Simulation summary

optB88-vdW on rev-vdW-DF2 geometries gives an ordered monolayer of the carboxylic acid C7HF5O2 (R-COOH → RCOO* + H*, R = pentafluorophenyl, H* on a surface anion) on pristine (110) surface of rutile SnO2 (molecules packed at 3.11 per nm², 2 to a cell) (remark: this kind of calculation missed its lab check; sensitive to the slab's thickness; such changes were mostly too negative) a WF shift vs. uncoated substrate (flat-band vacuum-level step) of -0.63 eV.

rev-vdW-DF2 predicts that an ordered monolayer of the amine C4H11N (R-NH2 → RNH2*, R = butyl) on clean Pt(111) single-crystal surface (molecules packed at 5 per nm², 1 to a cell) (remark: this kind of calculation missed its lab check; such changes were mostly too negative) has a work function shift relative to the uncoated surface of -3.66 eV.